First-principles data

compound	space group	system	functional	remark	result
Pb6SSeTe4	P1	Al substituting for Pb (next to 2 S and 4 Te), 1 in 18	r2SCAN meta-GGA	doubtful: a label or description may not fit the structure that was computed	average bond length at the dopant site (6 nearest neighbors) 2.920 Å
2H-barium nickelate	P6₃/mmc, #194	rhenium dopant on a nickel site (Re_{Ni}), 1 out of 6	r2SCAN meta-GGA	doubtful	average bond length at the dopant site (6 nearest neighbors) 1.895 Å
Br3 Li1 Sn1	R3c, #161	aluminum dopant on a tin site (Al_{Sn}), 1 out of 8	HSE06 hybrid DFT	doubtful: the result may have an error that comes from the set-up or the analysis	average bond length at the dopant site (6 nearest neighbors) 2.983 Å
Hf5 N7 Zr2	I4/mmm, #139	lead dopant on a hafnium site (Pb_{Hf}) (site 1 of 3), Pb doping level: 20%	r2SCAN meta-GGA	-	average bond length at the dopant site (6 nearest neighbors) 2.705 Å; per-atom volume change ΔV/V_0 14.46 %
N7 Nb3 Ta2 V2	P3m1, #156	chlorine dopant on a nitrogen site (Cl_{N}) (site 4 of 7), Cl doping level: 14.3%	r2SCAN meta-GGA	-	average bond length at the dopant site (6 nearest neighbors) 2.632 Å; per-atom volume change ΔV/V_0 15.28 %
Ba2TiO4	P21/c	Na substituting for Ba (6-fold site), 1 in 8	DFT (PBEsol)	doubtful: a label or description may not fit the structure that was computed	average bond length at the dopant site (6 nearest neighbors) 2.710 Å
Nb2 Se3	-	antimony dopant on a niobium site (Sb_{Nb}) (site 1 of 2) in a sheet, 1 out of 14	r2SCAN meta-GGA	-	average bond length at the dopant site (6 nearest neighbors) 2.889 Å
H6 Li4 Os1	R3̄c, #167	cobalt dopant on an osmium site (Co_{Os}), 1 out of 4	r2SCAN meta-GGA	-	average bond length at the dopant site (6 nearest neighbors) 1.607 Å
Mo1 Nb1 Se2 Te2	P6̄m2, #187	tantalum dopant on a niobium site (Ta_{Nb}), 1 out of 4	r2SCAN+rVV10	doubtful: the cells may differ in a second way, such as a distortion that only some of them made, so their differences needn't come from the stated change	average bond length at the dopant site (6 nearest neighbors) 2.597 Å
TiO	P-62m	Ir substituting for Ti (6-fold site), 1 in 18	r2SCAN meta-GGA	doubtful: the cells may differ in a second way, such as a distortion that only some of them made, so their differences needn't come from the stated change	average bond length at the dopant site (6 nearest neighbors) 2.221 Å
niobium monosulfide	P6̄m2, #187	selenium dopant on a sulfur site (Se_{S}), Se doping level: 12.5%	r2SCAN meta-GGA	doubtful: the cells may differ in a second way, such as a distortion that only some of them made, so their differences needn't come from the stated change	average bond length at the dopant site (6 nearest neighbors) 2.639 Å
LaScBi2O6	R3	Sn substituting for Bi (site 2 of 2), 1 in 6	r2SCAN meta-GGA	-	average bond length at the dopant site (6 nearest neighbors) 2.093 Å; per-atom volume change ΔV/V_0 -4.178 %
tetradymite-type Sb₂SeTe₂	R3̄m, #166	aluminum dopant on an antimony site (Al_{Sb}), Al doping level: 25%	r2SCAN+rVV10	-	average bond length at the dopant site (6 nearest neighbors) 3.127 Å; per-atom volume change ΔV/V_0 0.794 %
ilmenite lithium niobate	-	boron dopant on a lithium site (B_{Li}), B doping level: 25%	HSE06 hybrid DFT	doubtful: the cells may differ in a second way, such as a distortion that only some of them made, so their differences needn't come from the stated change	average bond length at the dopant site (6 nearest neighbors) 2.107 Å; per-atom volume change ΔV/V_0 3.466 %
Sc4InAl2N7	R-3m	Zn substituting for Al, 25% Zn	r2SCAN meta-GGA	doubtful: the result may have an error that comes from the set-up or the analysis	average bond length at the dopant site (6 nearest neighbors) 2.341 Å
4Hc-tantalum diselenide	-	sodium dopant on a tantalum site (Na_{Ta}) (site 1 of 2), 1 out of 12	r2SCAN+D3(BJ)	doubtful: a label or description may not fit the structure that was computed	average bond length at the dopant site (6 nearest neighbors) 3.012 Å; per-atom volume change ΔV/V_0 3.267 %
Ge7S2SeTe4	Cm	Bi substituting for Te (site 4 of 4), 1 in 12	DFT (PBEsol)	-	average bond length at the dopant site (6 nearest neighbors) 2.934 Å
rock-salt scandium monosulfide	Fm3̄m, #225	selenium dopant on a sulfur site (Se_{S}), Se doping level: 3.7%	r2SCAN meta-GGA	doubtful: the k-mesh, or the interpolation on it, may be too coarse	average bond length at the dopant site (6 nearest neighbors) 2.708 Å
cubic perovskite strontium ferrate(IV)	Pm3̄m, #221	cobalt dopant on an iron site (Co_{Fe}), 1 out of 8	r2SCAN meta-GGA	doubtful: the run may have ended in a false, metastable or unconverged electronic or spin state	average bond length at the dopant site (6 nearest neighbors) 1.925 Å
F5 Ga1 Ti1	C2/c, #15	scandium dopant on a titanium site (Sc_{Ti}), 1 out of 4	DFT (PBEsol)	-	average bond length at the dopant site (6 nearest neighbors) 2.026 Å; per-atom volume change ΔV/V_0 -0.118 %
magnesium hexafluorotitanate	R3̄, #148	zirconium dopant on a titanium site (Zr_{Ti}), 1 out of 4	r2SCAN meta-GGA	-	average bond length at the dopant site (6 nearest neighbors) 2.004 Å
ordered Zr₀.₅Ti₀.₅VN₂	R3m, #160	nickel dopant on a vanadium site (Ni_{V}) (site 1 of 4), Ni doping level: 8.33%	DFT (PBEsol)	doubtful: the cells may differ in a second way, such as a distortion that only some of them made, so their differences needn't come from the stated change	average bond length at the dopant site (6 nearest neighbors) 2.195 Å
indium antimonide-IV	Cmcm, #63	sulfur dopant on an antimony site (S_{Sb}) (6-fold site), 1 out of 12	DFT (PBEsol)	doubtful: the cell, or its vacuum, may be too small for this result	average bond length at the dopant site (6 nearest neighbors) 2.933 Å
Li1 O8	P1̄, #2	potassium dopant on a lithium site (K_{Li}), 1 out of 4	r2SCAN+D3(BJ)	-	average bond length at the dopant site (6 nearest neighbors) 2.731 Å; per-atom volume change ΔV/V_0 13.42 %
SrSn4Se5	C2/m	Sb substituting for Se (site 2 of 3), 1 in 15	r2SCAN meta-GGA	-	average bond length at the dopant site (6 nearest neighbors) 3.105 Å
Pb7STe6	P-1	Al substituting for Pb (site 4 of 4), 1 in 14	r2SCAN meta-GGA	doubtful: a label or description may not fit the structure that was computed	average bond length at the dopant site (6 nearest neighbors) 2.941 Å
Ga1 In6 Sb7	C2/m, #12	zinc dopant on an indium site (Zn_{In}) (site 1 of 3), 1 out of 18	r2SCAN meta-GGA	doubtful: a label or description may not fit the structure that was computed	average bond length at the dopant site (6 nearest neighbors) 2.958 Å
Co1 Cr2 Ga1 O6	R3, #146	germanium dopant on a cobalt site (Ge_{Co}), 1 out of 4	r2SCAN meta-GGA	-	average bond length at the dopant site (6 nearest neighbors) 1.924 Å
Ba6 Ni5 O15	R32, #155	gallium dopant on a nickel site (Ga_{Ni}) (site 2 of 3), 1 out of 5	r2SCAN meta-GGA	-	average bond length at the dopant site (6 nearest neighbors) 2.043 Å; per-atom volume change ΔV/V_0 0.574 %
F6 Ga1 Rb3	P1̄, #2	silicon dopant on a gallium site (Si_{Ga}), 1 out of 4	r2SCAN meta-GGA	-	average bond length at the dopant site (6 nearest neighbors) 1.705 Å; per-atom volume change ΔV/V_0 0.979 %
Ag3 Se8 Sn1 Y3	R3̄m, #166	platinum dopant on a silver site (Pt_{Ag}), 1 out of 6	r2SCAN meta-GGA	-	average bond length at the dopant site (6 nearest neighbors) 2.880 Å; per-atom volume change ΔV/V_0 1.266 %
MgO2	Pa-3	Si substituting for Mg, 1 in 8	r2SCAN meta-GGA	-	average bond length at the dopant site (6 nearest neighbors) 1.817 Å; per-atom volume change ΔV/V_0 -1.036 %